First-principles data

Q: What does PET-OMAD-S (machine-learned potential) give for hexagonal TaN (#186)?
A: The energy relative to the P-62m structure is 436.1 meV/atom.